Q: What does r²SCAN+rVV10 give for the band of the bend of OH bonded to Si (the higher in wavenumber of 2 such; 3 modes per cell) at the reacting site after the step O-H* + HfCl4 → O-HfCl3* + HCl on (0001) surface of α-quartz SiO₂ bearing 9.7 geminal silanols per nm² (A_cell = 1.4 nm²) (remark: such values missed their lab check in r2SCAN+rVV10; the product may have lower forms)?
A: The intensity-weighted band center in the harmonic approximation is 1049 cm⁻¹ and the harmonic frequency ω of the deuterated analog (D for H) is 768 cm⁻¹.

Task: estimate the DFT (PBEsol) result for the band of the umbrella of CH3 bonded to Pt (the higher in wavenumber of 2 such; one mode per cell) at the reacting site after the step Pt(MeCp)Me3 → C9H15Pt* + H* (Pt(MeCp)Me3 dissociates at a C-H bond of the ring's methyl) on Ir(111), with a quarter layer of O in fcc hollows (2×2) (A_cell = 1.0 nm²) (remark: such values missed their lab check in r2SCAN+rVV10; the product may have lower forms).
Answer: wave number (harmonic) 1225 cm⁻¹

Task: estimate the r²SCAN+rVV10 result for the band of the bend of CH bonded to two C and Ru (the 5th highest in wavenumber of 5 such; one mode per cell) at the reacting site after the step RuCp2 → C10H9Ru* + H* (RuCp2 dissociates at a C-H bond of a ring) on Ru(0001), with a quarter layer of O in hcp hollows (2×2) (A_cell = 1.0 nm²) (remark: such values missed their lab check in r2SCAN+rVV10; the product may have lower forms).
Answer: wave number (harmonic) 806 cm⁻¹ and harmonic frequency ω of the deuterated analog (D for H) 612 cm⁻¹

Q: What does PBEsol at r²SCAN's lattice give for a Si_Ga-Zn_Ga pair in zinc-blende GaAs (F-43m) (charge 0, Cs symmetry, local vibrational mode: the 3rd highest of 3)?
A: The vibrational wavenumber in the harmonic approximation using a cell with 64 sites and a single k point is 365 cm⁻¹.

Q: What does r²SCAN+rVV10 give for the band of the rock of CH3 bonded to N (the 3rd highest in wavenumber of 3 such; one mode per cell) at the reacting site after the step SiMe3(NMe2) → SiMe3* + NMe2* on bare GaN(10-10) (1.0 nm² cell) (remark: the product may have lower forms)?
A: The wave number (harmonic) is 1065 cm⁻¹ and the harmonic frequency ω of the deuterated analog (D for H) is 821 cm⁻¹.

Q: What does r²SCAN+rVV10 give for the band of the bend of OH bonded to two Al (the 3rd highest in wavenumber of 4 such; 4 modes per cell) at the reacting site after the step O-H* + MoCl5 → O-MoCl4* + HCl on hydroxylated α-Al₂O₃(0001) surface with 15.3 bridging OH groups per nm² (A_cell = 1.4 nm²) (remark: such values missed their lab check in r2SCAN+rVV10; the product may have lower forms)?
A: The intensity-weighted band center in the harmonic approximation is 889 cm⁻¹ and the harmonic frequency ω of the deuterated analog (D for H) is 656 cm⁻¹.

Q: What does DFT (PBEsol) give for the band of the rock of GeH2 bonded to two Ge (mixed with the rock of GeH2 bonded to Ge; one mode per cell) at the reacting site after the step Ge2H6(g) → Ge2H5* + H* (at neighbouring atoms of two dimers in one row (bare Si and bare Ge)) on clean 2×1-reconstructed Si(001) surface (A_cell = 2.4 nm²) (remark: the product may have lower forms; less sure, as it couples to atoms that were held)?
A: The wave number (harmonic) is 315 cm⁻¹.

Q: What does RPBE at r²SCAN's lattice give for Al on Zn's site next to Mg on Zn's site in wurtzite ZnO (P63mc) (charge +1, Cs symmetry, local vibrational mode: the 3rd highest of 9) (remark: its lab check passed, but had no case like this)?
A: The wave number within the harmonic approximation is 686 cm⁻¹.